With LAK on r²SCAN geometries, we obtain for an O atom (bonded to 1 In and 2 Ga; 2.73 Å from the defect) at an O vacancy holding two H (charge +2; as one H on metal and a hydroxyl; the missing O was bonded to 1 In and 2 Ga; nearest metals Ga at 1.8 Å, Ga at 2.0 Å, In at 2.6 Å, In at 3.3 Å and In at 3.3 Å) in non-crystalline In-Ga oxide of metal composition In:Ga = 2:1 (remark: such values missed their lab check; a learned potential made the glass; includes a lasting rearrangement of the glass) a C_Q(¹⁷O) of 5.07 MHz.

Calculations on an O atom (bonded to 4 In; 3.45 Å from the defect) at interstitial H (charge -1; as H on metal; nearest metals In at 1.9 Å, In at 2.0 Å, In at 2.9 Å, In at 3.3 Å and In at 3.4 Å) in In2O3 with an amorphous structure with HSE06 on r²SCAN geometries (remark: such values missed their lab check; a learned potential made the glass; the structure isn't a minimum in HSE06; usually not the lowest form at this charge) yield a C_Q(¹⁷O) of 2.75 MHz.